Calculated properties

Crystal & Space group & Case & Method & Remark & True shear stress (at 1.4% shear strain) [GPa] & True shear stress (at 3.5% shear strain) [GPa] & True shear stress (at 7% shear strain) [GPa] & True shear stress (at 10.5% shear strain) [GPa] & True shear stress (at 14% shear strain) [GPa] & True shear stress (at 17.5% shear strain) [GPa] \\
\hline
indium & I4/mmm & body-centred tetragonal structure, in shear on (011) along [1-11], other stresses relaxed & DFT (PBEsol) & in r2SCAN the structure is unstable, or nearly so, even before it's strained; so low a stress is rough, and there may be a later peak & 0.07 & 0.19 & 0.40 & 0.54 & 0.62 & 0.62 \\